Calculated properties

Compound & Space group & Case & Functional & Remark & Result & lab value \\
\hline
Co2NiAgAl4 & Cmmm & - & DFT-PBEsol & without LO-TO splitting & highest Γ-point phonon frequency 380 cm^-1 & - \\
In1 N3 Sc1 Y1 & Pmmn & - & DFT-PBEsol & doubtful & harmonic average of the effective mass of holes over crystal directions 0.568 m_e & - \\
In2 Mg2 Sr1 Zn2 & R-3m & (11-20) facet, 4.6 Å thick film & DFT-HSE06 & - & calculated energy band gap 0.0 eV & - \\
TiSn3NbS10 & P3m1 & - & r2SCAN+D3(BJ) & - & lattice parameter along the a axis 3.559 Å; c lattice constant 29.44 Å & - \\
OsO2Cl2 & I4/mmm & sheet, 1 layer & rVV10 & doubtful & WF 7.1 eV & - \\
As2 Cd1 Sr2 & Cmc2$_1$ & neutral point defect $\mathrm{V_{As}}$ (8-fold site), 30-atom supercell & AM05 & - & M$_{tot}$ per cell 0.999 μ_B; max. atomic spin moment m$_s$ 0.078 μ_B & - \\
Ni5 P1 Pt6 & Immm & - & DFT-r2SCAN & - & density of states N(E) averaged over approximately E$_F$ ± 0.4 eV 0.948 states/eV per atom; spin polarization near E$_F$ -61.77 %; max. atomic spin moment m$_s$ 0.937 μ_B & - \\
Pd3 Ti1 Zn2 & P4/mmm & (101) facet, 11.0 Å thick film & BEEF-vdW & doubtful: it includes the strain energy of another functional's geometry & surface energy σ 1.5 J/m^2 & - \\
open-framework Si (Si24) & Cmcm & - & r2SCAN+rVV10 & - & calculated widest DOS gap near the Fermi level E$_F$ 0.655 eV; calculated electronic gap between occupied and empty levels 0.655 eV & band gap 1.3 eV (Si24, orthorhombic, direct, approximate value) \\
Cd1 Hg4 Se3 Te2 & Imm2 & (100) facet, 6.7 Å thick film & DFT (LDA) & - & electron affinity χ 4.6 eV & - \\
Zn2TeSe & Pmc21 & - & WC & - & E$_{form}$ -0.5 eV/atom & - \\
Hf2Se3Te & C2/m & neutral O interstitial, 24-atom cell, from the pure elements & r2SCAN+D3(BJ) & doubtful & energy of formation -1.7 eV & - \\
O4 Pt3 & Pm-3n & (111) facet, 4.8 Å thick film & DFT-PBEsol & - & density of states N(E) averaged over approximately E$_F$ ± 0.2 eV 1.256 states/eV per atom & - \\
Ag1 Ni2 Sn4 & R-3m & (10-11) facet, 10.9 Å thick film & DFT-PBEsol & - & density of states N(E) averaged over approximately E$_F$ ± 0.2 eV 0.405 states/eV per atom & - \\
benitoite-type BaSi$_4$O$_9$ & - & point defect $\mathrm{Pt_{Si}}$ (6-fold site), 1 in every 8 substituted & HSE12s & - & calculated widest DOS gap near the Fermi level E$_F$ 5.598 eV; calculated electronic gap between occupied and empty levels 5.598 eV & - \\
Mo2 S5 Te3 V2 & Cm & - & PBEsol+DMFT & - & largest lasting magnetic moment of any d shell in the paramagnetic regime 0.387 μ_B; maximum instantaneous local moment of a d shell 1.895 μ_B & - \\
LaNi2In & R-3m & - & SevenNet-0 (machine-learned potential) & - & elastic stiffness coefficient c$_{44}$ 20.81 GPa; Poisson's ratio from the Hill-averaged bulk and shear moduli 0.342; polycrystalline longitudinal elastic wave velocity v$_l$ 3.653 km s⁻¹; polycrystalline transverse sound velocity 1.790 km s⁻¹; Θ$_D$ (elastic) 219.6 K & - \\
Al1 Ga1 Sb2 & Pmn2$_1$ & (100) facet, 13.0 Å thick film & DFT-PBEsol & - & surface energy σ 0.5 J/m^2 & - \\
Ba2 La1 O6 Ta1 & R-3 & point defect $\mathrm{Sr_{La}}$, 1 in every 4 substituted & DFT-PBEsol & - & ΔE$_{sub}$ 3.6 eV & - \\
SrYCr2O8 & I-4m2 & Mn substituting for Cr (site 2 of 2), 1 in 6 & PBEsol+DMFT & - & largest lasting magnetic moment of any d shell in the paramagnetic regime 1.802 μ_B; maximum instantaneous local moment of a d shell 2.299 μ_B & - \\
O6 Sr1 Ta2 & C2/m & (010) facet, 3.9 Å thick film & DFT-HSE06 & - & electron affinity χ 3.1 eV & - \\
K2NaCrH6 & Fm-3m & (110) surface, 8.5 Å film & DFT-PBEsol & - & electron affinity χ 2.6 eV & - \\
C5 Hf4 Ti1 & I4/m & (100) facet, 10.8 Å thick film & DFT-r2SCAN & - & calculated energy band gap 0.0 eV & - \\
Y5Pd2Ag & Fmmm & neutral Ag vacancy, 32-atom cell & MS1 & - & density of states N(E) averaged over approximately E$_F$ ± 0.4 eV 1.030 states/eV per atom & - \\